Calculated properties

Calculations on a cluster of 5 copper atoms on a silanized, (101)-oriented α-cristobalite SiO₂ substrate with 2.4 trimethylsilyloxy and 2.4 OH groups per square nanometre (unreacted with the surface) with r2SCAN+rVV10 (remark: this method missed its lab check; may include a change of the surface itself; an atom lies within the surface; the flat form isn't level) yield an energy of the heaped or upright form less the flat-lying form of -1.20 eV.
Calculations on an O atom (bonded to 2 Ga and 1 Zn at 1.81 to 1.96 Å) (the lower in coupling of 2 such) in amorphous InGaZnO₄ with a low mass density of 4.75 g cm⁻³ (defect-free, quenched sample 5) with HSE06 on r2SCAN geometries (remark: such values missed their lab check; a learned potential made the glass; the sign means little, as η is near 1) yield a ¹⁷O quadrupole coupling constant (C_Q) of 5.15 MHz.
Calculations on the reaction Ru(acac)3* → Ru(CH3C(O)CHC(CH2)O)(acac)2* + H* on Ru(0001) precovered with 3.8 NH per nm² (1.59 nm² cell, acac: acetylacetonate) with RPBE//rev-vdW-DF2 (remark: the reactant is unbound in this method, so this means little) yield an activation barrier relative to the adsorbed reactant of 0.17 eV.
With LAK on r2SCAN geometries, we obtain for a Ga atom (neighbours O at 1.88, 1.89, 1.99 and 2.23 Å; H at 1.64 Å; nearest metal Zn at 2.93 Å; 1.64 Å from the defect) at an O vacancy holding one H (charge -1; as H on metal; the missing O was bonded to 1 In, 1 Ga and 1 Zn; nearest metals In at 2.2 Å, In at 2.6 Å, Ga at 3.3 Å, Zn at 3.6 Å and Ga at 3.8 Å) in amorphous oxide with a metal composition of In:Ga:Zn = 2:1:1 (remark: such values missed their lab check; a learned potential made the glass; it may ionize in a larger cell; metals trap two of the electrons, and in HSE06 such forms are almost never as stable as charge +1; includes a lasting rearrangement of the glass) a nuclear quadrupole coupling constant C_Q of ⁷¹Ga of -25.7 MHz and an electric-field-gradient (EFG) asymmetry η of 0.65.